Calculated properties

Task: estimate the DFT (r2SCAN) result for the C2/m CuAl(010) / 4 atomic planes of hcp Ru(0001) / C2/m CuAl(010) junction (listed from the bottom up, matched at 1:11:1 surface cells, strained by up to 3.5%, each crystal's close-packed rows turned from the last one's by 5° then 5°) (remark: an idealized interface).
Answer: interlayer spacing (between the lower CuAl and the Ru) 2.14 Å, shortest Al-Ru distance (between the lower CuAl and the Ru) 2.50 Å and shortest Cu-Ru distance (between the lower CuAl and the Ru) 2.62 Å

Task: estimate the DFT (r2SCAN) result for the hcp Ru(0001) / 7 atomic planes of Ti-terminated rock-salt TiN(111) / hcp Ru(0001) junction (listed from the bottom up, matched at 9:7:9 surface cells, strained by up to 1.6%, each crystal's close-packed rows turned from the last one's by 19° then 19°) (remark: an idealized interface).
Answer: interlayer spacing (between the lower Ru and the TiN) 2.24 Å, shortest Ru-N distance (between the lower Ru and the TiN) 3.43 Å and shortest Ru-Ti distance (between the lower Ru and the TiN) 2.41 Å

Q: What does DFT (r2SCAN) give for the L10 TiAl(101) / 4 atomic planes of hcp Ru(0001) / L10 TiAl(101) junction (listed from the bottom up, matched at 2:4:2 surface cells, strained by up to 2.7%, close-packed rows parallel, the two leads aligned) (remark: an idealized interface)?
A: The interlayer spacing (between the Ru and the upper TiAl) is 2.11 Å, the shortest Ru-Al distance (between the Ru and the upper TiAl) is 2.61 Å and the shortest Ru-Ti distance (between the Ru and the upper TiAl) is 2.64 Å.

Task: estimate the DFT (r2SCAN) result for the fcc Cu(111)/hcp Ti(0001)/fcc Cu(111) junction with 4 atomic layers of Ti (listed from the bottom up, matched at 4:3:4 surface cells, strained by up to 0.4%, each crystal's close-packed rows turned from the last one's by 30° then 30°, the two leads twinned) (remark: an idealized interface).
Answer: interlayer spacing (between the lower Cu and the Ti) 2.27 Å and shortest Cu-Ti distance (between the lower Cu and the Ti) 2.49 Å

Task: estimate the DFT (r2SCAN) result for the C11b MoSi2(110)/C11b MoSi2(110) contact with 11 atomic layers of N-terminated B1 TiN(111) inserted at the interface (listed from the bottom up, matched at 3:7:3 surface cells, strained by up to 0.8%, each crystal's close-packed rows turned from the last one's by 19° then 19°) (remark: an idealized interface).
Answer: interlayer spacing (between the lower MoSi2 and the TiN) 1.66 Å, shortest Si-N distance (between the lower MoSi2 and the TiN) 1.82 Å, shortest Si-Ti distance (between the lower MoSi2 and the TiN) 2.98 Å, shortest Mo-N distance (between the lower MoSi2 and the TiN) 2.11 Å and shortest Mo-Ti distance (between the lower MoSi2 and the TiN) 2.80 Å

Q: What does DFT (r2SCAN) give for the fcc Ir(111) / 4 atomic planes of CsCl-type RuAl(110) / fcc Ir(111) junction (listed from the bottom up, matched at 15:8:15 surface cells, strained by up to 2.2%, close-packed rows parallel, the two leads twinned) (remark: an idealized interface)?
A: The interlayer spacing (between the RuAl and the upper Ir) is 2.22 Å, the shortest Al-Ir distance (between the RuAl and the upper Ir) is 2.60 Å and the shortest Ru-Ir distance (between the RuAl and the upper Ir) is 2.58 Å.

Task: estimate the DFT (r2SCAN) result for the CsCl-type RuAl(110) / Si-terminated fluorite NiSi2(111) junction (listed from the bottom up, strained by up to 1.4%, each crystal's close-packed rows turned from the last one's by 9°) (remark: an idealized interface).
Answer: interlayer spacing (between the lower RuAl and the upper NiSi2) 1.98 Å, shortest Al-Si distance (between the lower RuAl and the upper NiSi2) 2.43 Å, shortest Al-Ni distance (between the lower RuAl and the upper NiSi2) 2.44 Å, shortest Ru-Si distance (between the lower RuAl and the upper NiSi2) 2.27 Å and shortest Ru-Ni distance (between the lower RuAl and the upper NiSi2) 2.77 Å

Task: estimate the DFT (r2SCAN) result for the TaC(001)/Cu(111) (rock-salt/fcc) heterostructure (listed from the bottom up, matched at 5:9 surface cells, strained by up to 1%, each crystal's close-packed rows turned from the last one's by 16°) (remark: an idealized interface).
Answer: interlayer spacing (between the lower TaC and the upper Cu) 2.34 Å, shortest C-Cu distance (between the lower TaC and the upper Cu) 2.04 Å and shortest Ta-Cu distance (between the lower TaC and the upper Cu) 2.66 Å

Task: estimate the DFT (r2SCAN) result for hcp Ru(0001) (bottom) / RuSi(110) in the CsCl structure (top) (listed from the bottom up, matched at 15:8 surface cells, strained by up to 0.8%, close-packed rows parallel) (remark: an idealized interface).
Answer: interlayer spacing (between the lower Ru and the upper RuSi) 2.20 Å, shortest Ru-Si distance (between the lower Ru and the upper RuSi) 2.44 Å and shortest Ru-Ru distance (between the lower Ru and the upper RuSi) 2.65 Å

Task: estimate the DFT (r2SCAN) result for the Al-terminated θ-CuAl2(110) / 4 atomic planes of rock-salt TiN(001) / Al-terminated θ-CuAl2(110) junction (listed from the bottom up, matched at 5:12:5 surface cells, strained by up to 2.8%, each crystal's close-packed rows turned from the last one's by 16° then 16°) (remark: an idealized interface; a lower structure may exist).
Answer: interlayer spacing (between the TiN and the upper CuAl2) 2.07 Å, shortest N-Al distance (between the TiN and the upper CuAl2) 1.89 Å, shortest N-Cu distance (between the TiN and the upper CuAl2) 1.95 Å, shortest Ti-Al distance (between the TiN and the upper CuAl2) 2.74 Å and shortest Ti-Cu distance (between the TiN and the upper CuAl2) 2.59 Å

Q: What does DFT (r2SCAN) give for the hcp Ru(0001) / 3 atomic planes of Ta-terminated rock-salt TaN(111) / hcp Ru(0001) junction (listed from the bottom up, matched at 4:3:4 surface cells, strained by up to 0.3%, each crystal's close-packed rows turned from the last one's by 30° then 30°) (remark: an idealized interface)?
A: The interlayer spacing (between the TaN and the upper Ru) is 2.21 Å, the shortest N-Ru distance (between the TaN and the upper Ru) is 3.60 Å and the shortest Ta-Ru distance (between the TaN and the upper Ru) is 2.46 Å.

Task: estimate the DFT (r2SCAN) result for the Mo/Ru/Mo structure with (110)-oriented bcc Mo on both sides of 2 monolayers of (0001)-oriented hcp Ru (listed from the bottom up, matched at 14:15:14 surface cells, strained by up to 1.8%, each crystal's close-packed rows turned from the last one's by 11° then 11°) (remark: an idealized interface; a layer is distorted or partly rebuilt).
Answer: interlayer spacing (between the Ru and the upper Mo) 2.23 Å and shortest Ru-Mo distance (between the Ru and the upper Mo) 2.41 Å